First-principles data

Task: estimate the transition-state theory on RPBE//r2SCAN+rVV10 result for the reaction AsH3(g) + H* → AsH2* + H2(g) (exchange with a surface group; the two bonds swap partners) at a surface Si atom that is rebonded to a step on H-terminated Si(001)-(2×1) stepped surface whose SB step edges are rebonded (4.73 nm² cell) (remark: not checked against measurements; a lower path may exist).
Answer: log10 r (r in s⁻¹ per free site), from the gas phase at 1 Torr and 400 °C -12.8, log10 r (r in s⁻¹ per free site), from the gas phase at 1 Torr and 600 °C -9.1, log10 r (r in s⁻¹ per free site), from the gas phase at 1 Torr and 800 °C -6.7 and log10 r (r in s⁻¹ per free site), from the gas phase at 1 Torr and 1000 °C -5.1